Computed values

Formula	Space group	Theory	Result
In$_2$(BF$_4$)F	Pnnm	r2SCAN with independent particles and HSE06's gap, at 589 nm	optical birefringence at λ = 589 nm (provided ħω is below the direct bandgap) 0.131; refractive index n at 589 nm (below the direct band gap) 1.90
Sb12B2O21	P1	r2SCAN with independent particles and HSE06's gap, at 589 nm	optical birefringence at λ = 589 nm (provided ħω is below the direct bandgap) 0.157; refractive index n at 589 nm (below the direct band gap) 2.12
BaGe(AsO$_4$)$_2$	C2/m	r2SCAN with independent particles and HSE06's gap, at 589 nm	optical birefringence at λ = 589 nm (provided ħω is below the direct bandgap) 0.050; refractive index n at 589 nm (below the direct band gap) 1.77
Ca$_3$Sn$_{12}$(BO$_3$)$_{10}$	P-1	r2SCAN with independent particles and HSE06's gap, at 589 nm	optical birefringence at λ = 589 nm (provided ħω is below the direct bandgap) 0.116; refractive index n at 589 nm (below the direct band gap) 1.98
Wadsley–Roth Nb$_9$O$_{21}$(PO$_4$)	I-4	r2SCAN with independent particles and HSE06's gap, at 589 nm	optical birefringence at λ = 589 nm (provided ħω is below the direct bandgap) 0.019; refractive index n at 589 nm (below the direct band gap) 2.23
Cs$_5$Hg$_6$Sn$_5$F$_{29}$	P2/m	r2SCAN with independent particles and HSE06's gap, at 589 nm	optical birefringence at λ = 589 nm (provided ħω is below the direct bandgap) 0.451; refractive index n at 589 nm (below the direct band gap) 1.78
Rb$_2$Hg$_3$Sn$_2$F$_{12}$	C2/m	r2SCAN+rVV10 with independent particles and HSE06's gap, at 589 nm	optical birefringence at λ = 589 nm (provided ħω is below the direct bandgap) 0.529; refractive index n at 589 nm (below the direct band gap) 1.85
Ca$_3$MgTiN$_4$	Pnna	r2SCAN with independent particles and HSE06's gap, at 589 nm	optical birefringence at λ = 589 nm (provided ħω is below the direct bandgap) 0.095; refractive index n at 589 nm (below the direct band gap) 2.40
delafossite CuScO2	R-3m	r2SCAN with independent particles and HSE06's gap, at 589 nm	optical birefringence at λ = 589 nm (provided ħω is below the direct bandgap) 0.201; refractive index n at 589 nm (below the direct band gap) 2.30
Hg$_2$W$_2$O$_7$	P-1	r2SCAN with independent particles and HSE06's gap, at 589 nm	optical birefringence at λ = 589 nm (provided ħω is below the direct bandgap) 0.314; refractive index n at 589 nm (below the direct band gap) 2.30
Ba2Cu2HgO4	C2/m	r2SCAN with independent particles and HSE06's gap, at 589 nm	optical birefringence at λ = 589 nm (provided ħω is below the direct bandgap) 0.115; refractive index n at 589 nm (below the direct band gap) 2.17
TeBr$_2$Cl$_2$	I-42m	r2SCAN+rVV10 with independent particles and HSE06's gap, at 589 nm	optical birefringence at λ = 589 nm (provided ħω is below the direct bandgap) 0.167; refractive index n at 589 nm (below the direct band gap) 2.35
Li3Cu3Nb2S8	I213	r2SCAN with independent particles and HSE06's gap, at 589 nm	optical birefringence at λ = 589 nm (provided ħω is below the direct bandgap) 0.000
NbSbO$_4$	Pnna	r2SCAN with independent particles and HSE06's gap, at 589 nm	optical birefringence at λ = 589 nm (provided ħω is below the direct bandgap) 0.065; refractive index n at 589 nm (below the direct band gap) 2.39
Rb4Hg3Sn3F18	C2/m	r2SCAN+rVV10 with independent particles and HSE06's gap, at 589 nm	optical birefringence at λ = 589 nm (provided ħω is below the direct bandgap) 0.395; refractive index n at 589 nm (below the direct band gap) 1.77
SrCuSeF	P4/nmm	r2SCAN+rVV10 with independent particles and HSE06's gap, at 589 nm	optical birefringence at λ = 589 nm (provided ħω is below the direct bandgap) 0.193; refractive index n at 589 nm (below the direct band gap) 2.44
Cs3P7	P41	r2SCAN with independent particles and HSE06's gap, at 589 nm	optical birefringence at λ = 589 nm (provided ħω is below the direct bandgap) 0.014; refractive index n at 589 nm (below the direct band gap) 2.39
Ca2Hg3Zn2F10	P-1	r2SCAN with independent particles and HSE06's gap, at 589 nm	optical birefringence at λ = 589 nm (provided ħω is below the direct bandgap) 0.629; refractive index n at 589 nm (below the direct band gap) 1.99
CaAsS$_3$	P2$_1$/c	r2SCAN with independent particles and HSE06's gap, at 589 nm	optical birefringence at λ = 589 nm (provided ħω is below the direct bandgap) 0.069; refractive index n at 589 nm (below the direct band gap) 2.53
Sn$_2$SiSF$_6$	P1	r2SCAN+rVV10 with independent particles and HSE06's gap, at 589 nm	optical birefringence at λ = 589 nm (provided ħω is below the direct bandgap) 0.333; refractive index n at 589 nm (below the direct band gap) 2.02
Cs2PdBr4	P4/mmm	r2SCAN+rVV10 with independent particles and HSE06's gap, at 589 nm	optical birefringence at λ = 589 nm (provided ħω is below the direct bandgap) 0.252; refractive index n at 589 nm (below the direct band gap) 1.82
RbSbB2O6	Pmn21	r2SCAN with independent particles and HSE06's gap, at 589 nm	optical birefringence at λ = 589 nm (provided ħω is below the direct bandgap) 0.044; refractive index n at 589 nm (below the direct band gap) 1.66
Na$_4$P$_2$Se$_6$	Cmce	r2SCAN+rVV10 with independent particles and HSE06's gap, at 589 nm	optical birefringence at λ = 589 nm (provided ħω is below the direct bandgap) 0.167; refractive index n at 589 nm (below the direct band gap) 2.43
CaZnTi$_2$O$_6$	P4$_2$/nmc	r2SCAN with independent particles and HSE06's gap, at 589 nm	optical birefringence at λ = 589 nm (provided ħω is below the direct bandgap) 0.019; refractive index n at 589 nm (below the direct band gap) 2.39
Ba$_2$OI$_2$	Ibam	r2SCAN+rVV10 with independent particles and HSE06's gap, at 589 nm	optical birefringence at λ = 589 nm (provided ħω is below the direct bandgap) 0.021; refractive index n at 589 nm (below the direct band gap) 1.98
HgAsO$_3$	P-31m	r2SCAN with independent particles and HSE06's gap, at 589 nm	optical birefringence at λ = 589 nm (provided ħω is below the direct bandgap) 0.348; refractive index n at 589 nm (below the direct band gap) 2.09
dipotassium disulfide	P-62m	r2SCAN+rVV10 with independent particles and HSE06's gap, at 589 nm	optical birefringence at λ = 589 nm (provided ħω is below the direct bandgap) 0.290; refractive index n at 589 nm (below the direct band gap) 1.84
ScCl$_2$F	Immm	r2SCAN+rVV10 with independent particles and HSE06's gap, at 589 nm	optical birefringence at λ = 589 nm (provided ħω is below the direct bandgap) 0.242; refractive index n at 589 nm (below the direct band gap) 1.80
LiMoSbO6	Pbcn	r2SCAN with independent particles and HSE06's gap, at 589 nm	optical birefringence at λ = 589 nm (provided ħω is below the direct bandgap) 0.241; refractive index n at 589 nm (below the direct band gap) 2.41
Ba$_3$MgTe$_2$F$_4$	I-4m2	r2SCAN with independent particles and HSE06's gap, at 589 nm	optical birefringence at λ = 589 nm (provided ħω is below the direct bandgap) 0.067; refractive index n at 589 nm (below the direct band gap) 2.11
Cs$_3$Hg$_6$Sn$_4$F$_{23}$	C2/m	r2SCAN with independent particles and HSE06's gap, at 589 nm	optical birefringence at λ = 589 nm (provided ħω is below the direct bandgap) 0.530; refractive index n at 589 nm (below the direct band gap) 1.84
cubic tin(II) tungstate	-	r2SCAN with independent particles and HSE06's gap, at 589 nm	optical birefringence at λ = 589 nm (provided ħω is below the direct bandgap) 0.000; refractive index n at 589 nm (below the direct band gap) 2.12